| Formula | Symmetry | Case | Functional | Result |
|---|---|---|---|---|
| Pb1 S1 Se3 Sn3 | Amm2, No. 38 | - | DFT-PBEsol | highest zone-center phonon frequency of the computed cell 181.4 cm-1 |
| Ac1 K1 Te2 | R-3m, No. 166 | - | DFT-r2SCAN | highest zone-center phonon frequency of the computed cell 127.6 cm-1 |
| Au2 C4 K1 Rb1 | P-4m2, No. 115 | - | SevenNet-0 (machine-learned potential) | highest zone-center phonon frequency of the computed cell 2002 cm-1 |
| Br3 I2 In4 Tl1 | Imm2, No. 44 | - | PET-MAD-S 1.6 (machine-learned potential) | highest zone-center phonon frequency of the computed cell 104.4 cm-1; mixing enthalpy with respect to Immm TlIn4I5 and Immm TlIn4Br5 6.915 meV atom⁻¹ |
| B6As | R-3m | - | DFT-PBEsol | highest zone-center phonon frequency of the computed cell 1018 cm-1 |
| Ag1 Ga1 Hg2 S2 Se2 | Fmm2, No. 42 | - | optPBE-vdW | highest zone-center phonon frequency of the computed cell 291.6 cm-1; mixing enthalpy with respect to I-42m AgHg2GaSe4 and I-42m AgHg2GaS4 5.404 meV atom⁻¹ |
| Ag1 O2 Sc1 | P63/mmc, No. 194 | - | DFT-r2SCAN | highest zone-center phonon frequency of the computed cell 672.1 cm-1 |
| Mo1 O6 W3 | R3, No. 146 | - | DFT-r2SCAN | highest zone-center phonon frequency of the computed cell 726.9 cm-1; mixing enthalpy with respect to R-3c Mo2O3 and R-3c W2O3 -7.251 meV atom⁻¹ |
| Ni1 P2 Pd1 Ru2 | P-4m2, No. 115 | - | vdW-DF-C09 | highest zone-center phonon frequency of the computed cell 454.1 cm-1 |
| 2H-tungsten(IV) telluride | - | - | rVV10 | highest zone-center phonon frequency of the computed cell 230.7 cm-1 |
| In1 K1 Mo1 O8 W1 | P3m1, No. 156 | - | DFT-r2SCAN | highest zone-center phonon frequency of the computed cell 1014 cm-1; mixing enthalpy with respect to P-3m1 KInMo2O8 and P-3m1 KInW2O8 0.110 meV atom⁻¹ |
| Cd2 Mg1 O1 S3 Zn1 | Pm, No. 6 | - | DFT-HSE06 | highest zone-center phonon frequency of the computed cell 527.7 cm-1; mixing enthalpy with respect to Pm MgCd2ZnO4 and Pm MgCd2ZnS4 45.89 meV atom⁻¹ |
| Ca1 Cl1 Cs1 I3 Rb1 | Imm2, No. 44 | - | MACE-MPA-0 (machine-learned potential) | highest zone-center phonon frequency of the computed cell 228.7 cm-1 |
| iron dioxide | P42nm, No. 102 | uniaxially strained by -0.8% along [100] | DFT-PBEsol | highest zone-center phonon frequency of the computed cell 763.2 cm-1; largest on-site spin moment 1.368 Bohr magnetons; total energy per atom referenced to zero strain 0.146 meV atom⁻¹; uniaxial stress σ (positive in tension) -0.666 GPa |
| Mg2TeS | Cm | - | AM05 | highest zone-center phonon frequency of the computed cell 325.5 cm-1; mixing enthalpy with respect to P63mc MgTe and P63mc MgS 50.44 meV atom⁻¹ |
| In1 Li1 Se3 Zn1 | P1, No. 1 | - | PET-OMAD-S (machine-learned potential) | highest zone-center phonon frequency of the computed cell 388.4 cm-1 |